Compound, Space group, Functional, Compression modulus [GPa]
LiPdH (lithium palladium hydride), P4/mmm, r²SCAN, 89